Simulation summary

formula & method & remark & result \\
\hline
Cu/Mo(110) (single adatom, 3% biaxial tensile strain) & transition-state theory on r2SCAN+rVV10 & not checked against measurements & rate constant k$_{hop}$(25 °C) per path, easiest direction 1.7e+07 s⁻¹; rate constant k$_{hop}$(100 °C) per path, easiest direction 1.6e+08 s⁻¹; rate constant k$_{hop}$(250 °C) per path, easiest direction 2e+09 s⁻¹; rate constant k$_{hop}$(400 °C) per path, easiest direction 8e+09 s⁻¹ \\
a single Cu adatom on two layers of pseudomorphic Nb on Ta(110) & transition-state theory on RPBE with r2SCAN+rVV10's prefactor & not checked against measurements; the added element's arrangement is assumed & rate constant k$_{hop}$(25 °C) per path, easiest direction 1.1e+08 s⁻¹; rate constant k$_{hop}$(100 °C) per path, easiest direction 7e+08 s⁻¹; rate constant k$_{hop}$(250 °C) per path, easiest direction 5.8e+09 s⁻¹; rate constant k$_{hop}$(400 °C) per path, easiest direction 1.9e+10 s⁻¹ \\
single Ru adatom on one layer of pseudomorphic Pd on Cu(100) & transition-state theory on RPBE with r2SCAN+rVV10's prefactor & not checked against measurements; the adatom is metastable, as it's lower once it enters or rearranges the surface; the adatom is partly embedded, or the surface buckles under it; probably depends on the cell's size; the added element's arrangement is assumed & rate constant k$_{hop}$(25 °C) per path, easiest direction 45 s⁻¹; rate constant k$_{hop}$(100 °C) per path, easiest direction 6900 s⁻¹; rate constant k$_{hop}$(250 °C) per path, easiest direction 2.2e+06 s⁻¹; rate constant k$_{hop}$(400 °C) per path, easiest direction 5.2e+07 s⁻¹ \\
isolated Ru adatom on Mg(0001) & transition-state theory on r2SCAN+rVV10 & this method missed its lab check on barriers; the adatom is metastable, as it's lower once it enters or rearranges the surface; functionals disagree on its spin & rate constant k$_{hop}$(25 °C) per path, easiest direction 1.4e+10 s⁻¹; rate constant k$_{hop}$(100 °C) per path, easiest direction 3.9e+10 s⁻¹ \\
single W adatom on Ru(0001) with Co in a quarter of its top layer & transition-state theory on RPBE with PBEsol's prefactor & not checked against measurements; the added element's arrangement is assumed & rate constant k$_{hop}$(25 °C) per path, easiest direction 1.1 s⁻¹; rate constant k$_{hop}$(100 °C) per path, easiest direction 320 s⁻¹; rate constant k$_{hop}$(250 °C) per path, easiest direction 220000 s⁻¹; rate constant k$_{hop}$(400 °C) per path, easiest direction 8e+06 s⁻¹ \\
a single Mo adatom on bare NiAl(110) & transition-state theory on RPBE with r2SCAN+rVV10's prefactor & the same calculation in r2SCAN+rVV10 missed its lab check on barriers; functionals disagree on its spin & rate constant k$_{hop}$(25 °C) per path, easiest direction 170000 s⁻¹; rate constant k$_{hop}$(100 °C) per path, easiest direction 4.7e+06 s⁻¹; rate constant k$_{hop}$(250 °C) per path, easiest direction 2e+08 s⁻¹; rate constant k$_{hop}$(400 °C) per path, easiest direction 1.6e+09 s⁻¹ \\
a single Sn adatom on graphene & transition-state theory on r2SCAN+rVV10 & this method missed its lab check on barriers; only a scale, as the barrier is under 3 kT & rate constant k$_{hop}$(25 °C) per path, easiest direction 2.4e+11 s⁻¹; rate constant k$_{hop}$(100 °C) per path, easiest direction 2.7e+11 s⁻¹; rate constant k$_{hop}$(250 °C) per path, easiest direction 3e+11 s⁻¹; rate constant k$_{hop}$(400 °C) per path, easiest direction 3.2e+11 s⁻¹ \\
a single Ag adatom on TiN(111), with a full layer of O in the places of the next N & transition-state theory on r2SCAN+rVV10 & this method missed its lab check on barriers; an idealized termination; only a scale, as the barrier is under 3 kT & rate constant k$_{hop}$(100 °C) per path, easiest direction 9.3e+10 s⁻¹; rate constant k$_{hop}$(250 °C) per path, easiest direction 1.9e+11 s⁻¹; rate constant k$_{hop}$(400 °C) per path, easiest direction 2.8e+11 s⁻¹ \\
isolated Pt adatom on Al(111) & transition-state theory on r2SCAN+rVV10 & this method missed its lab check on barriers & rate constant k$_{hop}$(25 °C) per path, easiest direction 5.7e+10 s⁻¹; rate constant k$_{hop}$(100 °C) per path, easiest direction 1.2e+11 s⁻¹ \\
single Mo adatom on Co(0001) with Si in a quarter of its top layer & transition-state theory on r2SCAN+rVV10 with RPBE's prefactor & not checked against measurements; the added element's arrangement is assumed & rate constant k$_{hop}$(25 °C) per path, easiest direction 9.8e+09 s⁻¹; rate constant k$_{hop}$(100 °C) per path, easiest direction 3.2e+10 s⁻¹; rate constant k$_{hop}$(250 °C) per path, easiest direction 1.2e+11 s⁻¹ \\
a single Os adatom on monolayer MoS2 & transition-state theory on r2SCAN+rVV10 & this method missed its lab check on barriers & rate constant k$_{hop}$(25 °C) per path, easiest direction 4.2e-12 s⁻¹; rate constant k$_{hop}$(100 °C) per path, easiest direction 3.9e-07 s⁻¹; rate constant k$_{hop}$(250 °C) per path, easiest direction 0.17 s⁻¹; rate constant k$_{hop}$(400 °C) per path, easiest direction 240 s⁻¹ \\
isolated Co adatom on Ir(111) & transition-state theory on r2SCAN+rVV10 & this method missed its lab check on barriers; the prefactor is assumed, and may be tenfold off & rate constant k$_{hop}$(25 °C) per path, easiest direction 1.5e+09 s⁻¹; rate constant k$_{hop}$(100 °C) per path, easiest direction 1e+10 s⁻¹; rate constant k$_{hop}$(250 °C) per path, easiest direction 9.5e+10 s⁻¹; rate constant k$_{hop}$(400 °C) per path, easiest direction 3.5e+11 s⁻¹ \\
single Mo adatom on W(110) with Ge in a quarter of its top layer & transition-state theory on r2SCAN+rVV10 & not checked against measurements; the adatom is metastable, as it's lower once it enters or rearranges the surface; the added element's arrangement is assumed & rate constant k$_{hop}$(25 °C) per path, easiest direction 0.0039 s⁻¹; rate constant k$_{hop}$(100 °C) per path, easiest direction 3.5 s⁻¹; rate constant k$_{hop}$(250 °C) per path, easiest direction 8100 s⁻¹; rate constant k$_{hop}$(400 °C) per path, easiest direction 590000 s⁻¹ \\
single cobalt adatom supported on monolayer SnS$_2$ in the 1T phase & transition-state theory on rev-vdW-DF2 with r2SCAN+rVV10's prefactor & the same calculation in r2SCAN+rVV10 missed its lab check on barriers & rate constant k$_{hop}$(25 °C) per path, easiest direction 6.9e-12 s⁻¹; rate constant k$_{hop}$(100 °C) per path, easiest direction 5.1e-07 s⁻¹; rate constant k$_{hop}$(250 °C) per path, easiest direction 0.18 s⁻¹; rate constant k$_{hop}$(400 °C) per path, easiest direction 220 s⁻¹ \\
a single Co adatom on bare α-quartz SiO2(0001), closed by siloxane bridges & transition-state theory on HSE06//r2SCAN+rVV10 with r2SCAN+rVV10's prefactor & the same calculation in r2SCAN+rVV10 missed its lab check on barriers & rate constant k$_{hop}$(25 °C) per path, easiest direction 8.8e+10 s⁻¹ \\
isolated Mo adatom on Pt(111) & transition-state theory on RPBE with r2SCAN+rVV10's prefactor & the same calculation in r2SCAN+rVV10 missed its lab check on barriers & rate constant k$_{hop}$(25 °C) per path, easiest direction 1.4e+06 s⁻¹; rate constant k$_{hop}$(100 °C) per path, easiest direction 3.3e+07 s⁻¹; rate constant k$_{hop}$(250 °C) per path, easiest direction 1.2e+09 s⁻¹; rate constant k$_{hop}$(400 °C) per path, easiest direction 8.6e+09 s⁻¹ \\